| formula | space group | system | theory | calculated band gap [eV] | expt. |
|---|---|---|---|---|---|
| (11-20)-oriented CdHgS$_2$ surface | P3m1 | 4.2 Å film | HSE06@PBE | 2.78 | - |
| alpha-quartz silica | P3$_2$21 | - | PBE0@PBE | 8.44 | band gap 9.0 eV (quartz, approximate) |
| CoNi$_4$Al$_5$ | Cmmm | - | SCAN | 0.00 | - |
| SnSi$_2$CGe$_2$ | Cm | - | PBEsol+D3(BJ) | 0.00 | - |